Calculated properties

crystal, space group, system, functional, remark, result
wurtzite AlN, P63mc, "Sb on N's site, charge +3, spin 3/2, about C3v symmetry, nucleus: N with 4 Al at 1.83 to 1.92 Å, 3.17 Å from the atom with the most spin, mean of 6 alike", DFT-HSE06, "the ground state is unsure; the sign means little, as η is near 1", ¹⁴N quadrupole coupling constant e²qQ/h -0.32 MHz; quadrupolar asymmetry parameter ηQ 0.98
sinoite (Si₂N₂O), -, "point defect Mn_Si, charge +1, spin 1, about C1 symmetry, nucleus: N with 1 Mn at 1.76 Å and 2 Si at 1.76 Å, 1.76 Å from the atom with the most spin, the lower in isotropic coupling's size of 2 such", r2SCAN on HSE06 geometries, "the sign means little, as η is near 1", ¹⁴N quadrupole coupling constant e²qQ/h 1.52 MHz
wurtzite GaN, P6₃mc, "point defect Ruᵢ, charge +1, spin 1/2, about Cs symmetry, nucleus: N with 4 Ga at 1.92 to 2.03 Å and 1 Ru at 2.50 Å, 2.5 Å from the atom with the most spin", DFT-HSE06, "this charge is never the stable one; the sign means little, as η is near 1", ¹⁴N quadrupole coupling constant e²qQ/h -0.35 MHz; quadrupolar asymmetry parameter ηQ 0.98
beta-Si₃N₄, -, "vanadium dopant on a Si site, charge -1, spin 1, about Cs symmetry, nucleus: N with 2 Si at 1.69 Å and 1 V at 1.94 Å, 1.94 Å from the atom with the most spin", PBEsol on HSE06 geometries, "the sign means little, as η is near 1", ¹⁴N quadrupole coupling constant e²qQ/h -1.21 MHz